Crystal	Symmetry	System	Functional	Remark	Result
titanium	P6₃/mmc, #194	He–vacancy complex, He coordination: 3 Ti, includes vacancy creation, reference state: gaseous He	r2SCAN+rVV10 on rescaled r2SCAN geometries	not checked against measurements	solution energy E_sol excluding zero-point energy 3.97 eV; solution energy with zero-point vibrational energy (ZPVE) evaluated at the r2SCAN level 4.03 eV
c-silicon	-	S(Si)-Cᵢ pair, charge +1, Cs symmetry, atom: the defect's S, with 1 C and 2 Si as neighbours	r²SCAN	-	Einstein wavenumber ν̃_E in the stiffest direction with the remaining atoms held fixed 450 cm^-1; single-atom vibrational frequency along the axis of intermediate stiffness with all other atoms frozen 319 cm^-1; Einstein wavenumber along the softest principal axis (all other atoms fixed) 185 cm^-1
indium gallium oxide (amorphous, 1 In per 1 Ga)	-	In atom (bonded to 6 O; 3.79 Å from the defect) at an O vacancy with one H 2.1 Å away (charge -1; as H on metal; the missing O was bonded to 2 In and 1 Ga; the metals nearest to the vacant site are Ga at 1.6 Å, In at 2.0 Å, In at 2.2 Å, In at 3.7 Å and Ga at 3.7 Å)	HSE06 on r2SCAN geometries	such values missed their lab check, which had only other elements; a learned potential made the glass; it may ionize in a larger cell; metals trap two of the electrons, and in HSE06 such forms are almost never as stable as charge +1; the sign means little, as η is near 1	nuclear quadrupole interaction constant C_Q(¹¹⁵In) -207 MHz
dissociation of adsorbed RhCl(PF₃)₂ into adsorbed Rh(PF₃)₂ and Cl on Si-precovered Rh(211) (4.5 Si atoms per nm²)	-	cell cross-section 1.78 nm^2	r2SCAN+rVV10//rev-vdW-DF2	the same calculation in rev-vdW-DF2 missed its lab check on clean surfaces' barriers; the barrier may be far too high, as the path may not begin at the reactant's lowest pose; the barrier may be far too high, as the top wasn't joined to the reactant; no saddle, as the path falls straight to the products; the slab's lower magnetic state isn't used	Ea,app along the proposed path (gas-phase reactant as reference) -4.43 eV
gaseous Ni(CH3CH(CH3)O)(tmeda)Cl	-	tmeda: tetramethylethylenediamine	ωB97M-V//ωB97X-D3(BJ)	-	multiplicity of the most stable spin state 3
amorphous 2:1:3 indium-gallium-zinc oxide	-	In atom (bonded to 6 O; 3.63 Å from the defect) at two interstitial H from a split H2 (charge 0; as one H on metal and a hydroxyl; the metals nearest to either H are Zn at 1.7 Å, Zn at 1.8 Å, Zn at 2.2 Å, In at 2.6 Å and In at 2.8 Å)	LAK on r2SCAN geometries	such values missed their lab check, which had only other elements; a learned potential made the glass	nuclear quadrupole interaction constant C_Q(¹¹⁵In) 94 MHz
gas-phase dissociative electron attachment e⁻ + AsMe2(NEtMe) → AsMe2⁻ + NEtMe	-	-	r2SCAN-D4//ωB97X-D3(BJ)	not checked against measurements	thermochemical onset at 0 K 1.55 eV
reaction MoCp(CO)2(NO)(g) + 29/10 CH3OH(g) → Mo(s) + 4/5 CpH(g) + 59/10 HCHO(g) + 1/2 N2(g)	-	-	r2SCAN+rVV10//rev-vdW-DF2	this method missed its lab check, putting depositions too far uphill	reaction energy (electronic) 4.66 eV; reaction free energy at 200 °C with each gas at 1 bar 1.82 eV; reaction free energy at 300 °C with each gas at 1 bar 1.34 eV; reaction free energy at 400 °C with each gas at 1 bar 0.86 eV
restructured bare β-Si₃N₄(0001) surface	-	one impact of a neutral 25 eV Br atom, incident along the normal, aimed at a point 0.1 Å from the highest Si atom, on a line that passes 0.10 Å from Si 0.6 Å below the top and 1.66 Å from N at the top, slab at 0 K, at the moment of the greatest force on the projectile	r²SCAN	not checked against measurements; one trajectory, not a mean	potential energy relative to the slab at rest and the projectile at infinity 9.64 eV
Sc in place of one Ir atom 2.2 Å below the stepped Ir(211) surface	-	-	RPBE on rescaled rev-vdW-DF2 geometries	the same calculation in rev-vdW-DF2 missed its lab check on pure metals	substitution energy of Sc for Ir relative to bulk Sc and bulk Ir -2.36 eV; segregation energy E_seg with respect to the same type of site at a depth of 4.6 Å (negative if this site is favoured) -0.58 eV
2H-aluminum nitride	-	Hf(Al)-S(N) pair, charge +1, spin 1/2, about Cs symmetry, nucleus: S with 3 Al at 2.21 Å and 1 Hf at 2.41 Å, part of the defect, 2.41 Å from the atom with the most spin	HSE06	the isotropic part lacks core polarization	smallest-magnitude principal component of A(³³S) -11.2 MHz; ³³S principal hyperfine coupling constant of intermediate magnitude -12.2 MHz; sulfur-33 hyperfine interaction principal value of greatest magnitude -14.2 MHz
lone Zr adatom at a B-type step edge on the Zr(0001) surface	-	-	GGA-PBEsol	-	step attachment energy at the ascending step edge, relative to the terrace (negative if bound to the step) -1.215 eV
ZrO₂(1̄11) (monoclinic, hydroxylated, bridging OH at 4.5 nm⁻²)	-	surface Zr atom (bonded to 6 O, and to N of the adsorbate; 1.6 Å below the adsorbate-free surface's top heavy atom) beside intact adsorbed N2H4, surface coverage 0.75 nm⁻²	r2SCAN ΔSCF on r2SCAN+rVV10 geometries	its lab check passed, but had no case like this; its calibration, in a metal, may not carry over; less sure for a transition metal in a compound	Zr 3d5/2 core ionization energy (relative to the vacuum level of the surface with no adsorbate, calibrated using one experimental peak) 185.84 eV
silicon carbodiimide nitride	Aea2, #41	Pb(C)	r2SCAN with HSE06 band edges	spin-orbit coupling matters here, and is left out; the host's gap may be too narrow	E(1+/0) - E_VBM 1.11 eV; E_CBM - E(1+/0) 4.66 eV; E(0/1-) - E_VBM 2.64 eV; E_CBM - E(0/1-) 3.13 eV; E(1-/2-) - E_VBM 3.30 eV; E_CBM - E(1-/2-) 2.47 eV
trinickel silicide	Pm3̄m, #221	tantalum diffusion by exchange with a vacancy, on the Ni sublattice, in a pair with one Ni vacancy	r²SCAN	-	q_Bader(Ta) at the transition state 1.26 e; Ta magnetic moment at the saddle point 0 Bohr magnetons; transition-state relaxation volume 8.1 Å3; minimum Ta-Ni distance at the transition state 2.46 angstrom; minimum Ta-Si distance at the transition state 2.58 angstrom
gallium zinc oxide (amorphous, 5 Ga per 1 Zn)	-	O atom (of a hydroxyl; neighbours Ga at 1.85 Å (which has 4 O), Zn at 2.12 Å (4 O); H at 0.982 Å; 0.98 Å from the defect) at interstitial H (charge +1; as a hydroxyl; nearest metals Ga at 2.3 Å, Zn at 2.4 Å, Zn at 2.8 Å, Ga at 3.0 Å and Ga at 3.3 Å)	HSE06 ΔSCF on r2SCAN geometries	a learned potential made the glass; without the cell's charged background, about 0.2 eV higher per unit of positive charge	O 1s XPS binding energy shift vs. the mean over O atoms in the defect-free film 1.12 eV